Calculated properties

## a-InGaZnO₄ obtained at a quenching rate of 270 K ps⁻¹, O atom (bonded to 2 In and 1 Ga; 2.59 Å from the defect) at interstitial H (charge -1; as a hydroxyl; nearest metals Ga at 2.4 Å, In at 2.5 Å, Zn at 2.5 Å, In at 2.8 Å and In at 2.8 Å)
r²SCAN results
remark: such values missed their lab check; a learned potential made the glass; metals trap two of the electrons, and in HSE06 such forms are almost never as stable as charge +1; includes a lasting rearrangement of the glass
C_Q(¹⁷O): 4.96 MHz
asymmetry parameter η of the electric field gradient tensor: 0.24